Computed values

Nb2 O8 V1 W1 (C2/m, monoclinic) (+0.8% equibiaxial strain in (100)) was studied in PBE (remark: not the ground state), where its near-Fermi-level density of states (DOS, window half-width ≈ 0.4 eV) equals 0.557 states/eV per atom, its spin polarization around the Fermi energy equals 11.12 %, its max. atomic spin moment m$_{s}$ equals 1.519 μB, its strain energy per atom equals 0.957 meV atom⁻¹ and its average in-plane stress (tensile positive) equals 1.627 GPa.
Mo1 Nb1 Pt6 (P$\bar{6}$m2, hexagonal) was studied in r2SCAN, where its near-Fermi-level density of states (DOS, window half-width ≈ 0.2 eV) equals 0.543 states/eV per atom.